Within DFT (PBEsol), TiMg2 in P6/mmm, No. 191 is found to have a formation enthalpy of 0.26 eV/atom.
Within PET-OMat-S (machine-learned potential), V4Mo2N3 in C2, No. 5 is found to have a Hill shear modulus of 122.7 GPa, a Hill-averaged Young's modulus of 319.7 GPa, a Poisson's ratio (Voigt–Reuss–Hill average) of 0.302, a longitudinal wave velocity of the polycrystalline aggregate of 7.740 km s⁻¹, a v_t (polycrystal) of 4.120 km s⁻¹ and a Debye temperature from elastic constants of 613.1 K.
Within DFT-LDA, Ge5Si2C in Cmm2, No. 35 is found to have an average DOS within approximately ±0.2 eV of the Fermi level of 0.075 states/eV per atom.
Within SevenNet-l3i5 (machine-learned potential), CeZrPd2Sb2 in C2/m, No. 12 is found to have a mean atomic volume of 22.2 Å³ per atom.
Within WC, MgCd4SSe4 in Imm2 (remark: doubtful: it includes the strain energy of another functional's geometry) is found to have a formation enthalpy of -0.71 eV/atom.
Experimentally, unstrained SiO2 (phase not stated) has a band gap of 9.0 eV (300 K). Within HSE06 hybrid DFT, SiO2 (silicon dioxide) in P6_322, No. 182 (+2.4% [0001] uniaxial strain, lateral dimensions fixed) is found to have a calculated band gap of 7.23 eV.
Y2TeSeF2 in C2/m, No. 12 was studied in r2SCAN meta-GGA, where its mean atomic volume equals 22.8 Å³ per atom.
In2Te in C2/m was studied in DFT (PBEsol), where its mean atomic volume equals 29.4 Å³ per atom.
Within HSE06+D3, TeS2 (tellurium disulfide) in R-3m, No. 166 is found to have a min. optical phonon freq. at Γ (imag. as negative) of -77.70 1/cm.
Within r2SCAN meta-GGA, ZrZnNi4 in F-43m (at 2.5 GPa) is found to have an average DOS within approximately ±0.2 eV of the Fermi level of 0.586 states/eV per atom.
BSe (boron monoselenide) in Fmm2, No. 42 was studied in vdW-DF3-opt1, where its calculated minimum direct band gap equals 2.966 eV.
Within LAK, MoMn2Al in Fm-3m (-4.5% biaxial strain in the (001) plane, other dimensions held) (remark: doubtful) is found to have an average DOS within approximately ±0.2 eV of the Fermi level of 0.390 states/eV per atom, a ⟨v_F⟩ of 3.600 10⁵ m/s, a spin polarisation in the vicinity of the Fermi level of -11.18 %, a maximum atom-resolved spin moment of 3.472 μ_B, a strain energy of 57.05 meV/atom and an average in-plane stress (σ_xx + σ_yy)/2 (tensile > 0) of -14.68 GPa.
CdAs2 (cadmium diarsenide) in P4_32_12, No. 96 was studied in r2SCAN meta-GGA, where its mean atomic volume equals 27.5 Å³ per atom.
MgScRh4 in F-43m was studied in WC, where its average DOS within approximately ±0.2 eV of the Fermi level equals 0.784 states/eV per atom.
Ru7Pt in P-6m2, No. 187 was studied in vdW-DF2, where its mean atomic volume equals 15.2 Å³ per atom.
Within HSE06 hybrid DFT, Hf2PtPd in P4/mmm, No. 123 (remark: doubtful: it includes the strain energy of another functional's geometry) is found to have a formation enthalpy of -0.90 eV/atom.